a-InGaZnO4 at a low density of 5.24 g/cm³, Ga atom (with a share of the trapped electrons; neighbours O at 1.86, 1.88 and 1.88 Å; nearest metal In at 2.70 Å; 3.15 Å from the defect) at interstitial H (charge -1; as a hydroxyl; nearest metals In at 2.4 Å, In at 2.5 Å, Zn at 2.6 Å, Zn at 2.8 Å and Ga at 3.1 Å); DFT (r2SCAN) (remark: a learned potential made the glass; metals trap two of the electrons, and in HSE06 such forms are almost never as stable as charge +1; includes a lasting rearrangement of the glass); gain of s electrons in the atom's sphere (relative to the same atom without the defect) 0.07